Calculated properties

Compound & Case & Functional & Remark & Result \\
\hline
V_O defect in the interface region of a-SiO2 on a-InGaZnO4, interface model 2 & 5.5 Å from interface 2 in a-InGaZnO4, coordinated by 3 Ga and 1 In & HISS & one site in one model; one charge is only metastable; the glass itself may hold the carrier; not converged with the cell's size; a lower structure may be missing; the same calculation in HSE06 missed its lab check & defect level (+2/+1) above EV of a-InGaZnO4 4.28 eV; defect level (+2/0) above EV of a-InGaZnO4 3.84 eV \\
aluminum on the gallium site with added fluorine near the interface of a-Al2O3 on a-InGaZnO4 & a-InGaZnO4 side of interface 1, d = 0.4 Å & HSE06 & one site in one model; a metastable level; the glass itself may hold the carrier; includes a wider rearrangement of the stack; this method missed its lab check & defect level (+2/+1) above EV of a-InGaZnO4 2.23 eV; defect level (+1/0) above EV of a-InGaZnO4 2.02 eV; defect level (0/-1) above EV of a-InGaZnO4 0.90 eV \\
interstitial-type O defect near the boundary of non-crystalline HfO2 on non-crystalline InGaZnO4 & 0.5 Å into the amorphous HfO2 from interface 1, bonded to 1 Hf + 1 O + 1 Zn at charge 0, bonded to 1 Hf + 1 In + 1 Zn at charge -2 & TASK & one site in one model; includes a wider rearrangement of the stack; not converged with the cell's size; its depth differs with its charge; the same calculation in HSE06 missed its lab check & defect level (0/-2) above EV of a-InGaZnO4 1.23 eV \\